First-principles data

formula  symmetry  case  method  result
MnAu8Cu2  -  (110) film, about 8 Å thick (on the ordered crystal's own axes), with Ag for the outermost Au  PBEsol  average DOS within approximately ±0.2 eV of the Fermi level 0.380 states/eV per atom; maximum atom-resolved spin moment 4.127 Bohr magnetons
intermetallic ScPt3Al2 (10-10) surface  P63/mmc  7.4 Å thick layer  r2SCAN+SOC  average DOS within approximately ±0.2 eV of the Fermi level 0.631 states/eV per atom